Simulation summary

| Formula | Space group | Theory | Bare plasma frequency ωpl [eV] | rms electron group velocity at EF [×10⁵ m/s] | Resistivity–mean free path product (ρλ) [×10⁻¹⁶ Ω m²] | Smallest intraband plasma frequency [eV] | Largest principal value of ωp [eV] | ρ × λ (best axis) [×10⁻¹⁶ Ω m²] |
|---|---|---|---|---|---|---|---|---|
| Ta5Nb4Rh2 | C2/m | r2SCAN | 4.18 | 4.70 | 14.5 | 3.43 | 4.55 | 12.5 |